r2SCAN+rVV10 gives amorphous In18.3Al13.9Sn4.4Zn3.2O60.2 (remark: a learned potential made the glass) a mean Born effective charge of aluminum of 2.80 e, a mean Born effective charge of indium of 3.22 e, a mean Born effective charge of oxygen of -2.02 e, a mean Born effective charge of tin of 3.96 e and a mean Born effective charge of zinc of 2.13 e. r²SCAN gives amorphous Si22.2Ta9.5O68.3 (remark: a learned potential made the glass) a formation energy per atom of -2.921 eV/atom. r2SCAN+rVV10 gives amorphous Al28.9Si12.4O39.9N18.8 (remark: a learned potential made the glass) an ion-clamped dielectric constant of 3.22 and a total static dielectric constant of 8.59. r2SCAN+rVV10 gives amorphous Hf19.7Ti13.7O66.7 (remark: a learned potential made the glass) a harmonic lattice specific heat CV at 500 K of 0.422 J g⁻¹ K⁻¹ and a harmonic lattice specific heat CV at 600 K of 0.437 J g⁻¹ K⁻¹. r2SCAN+rVV10 gives amorphous Si29.4Na5.5Zn1.8O63.3 (remark: a learned potential made the glass) a mass density of 2.42 g/cm³. r2SCAN+rVV10 gives amorphous Si26.4Al9.3O59.1N5.1 (remark: a learned potential made the glass; this method failed its lab check; its conductivities tend to be low) an AF thermal conductivity at 600 K of 1.13 W/m·K. r2SCAN+rVV10 predicts that amorphous Sb23Ge10Se67 (remark: a learned potential made the glass) has a harmonic lattice specific heat CV at 100 K of 0.207 J g⁻¹ K⁻¹, a harmonic lattice specific heat CV at 150 K of 0.241 J g⁻¹ K⁻¹, a harmonic lattice specific heat CV at 200 K of 0.257 J g⁻¹ K⁻¹, a harmonic lattice specific heat CV at 250 K of 0.266 J g⁻¹ K⁻¹, a harmonic lattice specific heat CV at 300 K of 0.271 J g⁻¹ K⁻¹ and a harmonic lattice specific heat CV at 400 K of 0.276 J g⁻¹ K⁻¹. r2SCAN+rVV10 predicts that amorphous Hf58Al42 oxynitride with 7% N (remark: a learned potential made the glass) has a harmonic lattice specific heat CV at 500 K of 0.416 J g⁻¹ K⁻¹ and a harmonic lattice specific heat CV at 600 K of 0.433 J g⁻¹ K⁻¹. r²SCAN predicts that a Ge dopant on a Te site in amorphous TeO2 (mean over sites, Fermi level at the valence band's top, against Ge and trigonal Te) (remark: the same calculation in HSE06 failed its lab check; a learned potential made the glass) has a formation energy of the +1 charge state of -1.83 eV, a formation energy of the 0 charge state of -1.55 eV, a formation energy of the -1 charge state of 0.99 eV and a formation energy of the -2 charge state of 2.26 eV. r2SCAN with HSE06's shift gives amorphous Sb30Ge11Se59 (remark: a learned potential made the glass) a refractive index at 1550 nm of 3.080. r2SCAN+rVV10 gives amorphous Ti12.1Zr10.5Nb9.2O68.2 (remark: a learned potential made the glass) a mass density of 4.69 g/cm³. r2SCAN+rVV10 gives amorphous Nb14.5Ti14.5Si1.9O69.1 (remark: a learned potential made the glass) a harmonic lattice specific heat CV at 500 K of 0.681 J g⁻¹ K⁻¹ and a harmonic lattice specific heat CV at 600 K of 0.707 J g⁻¹ K⁻¹.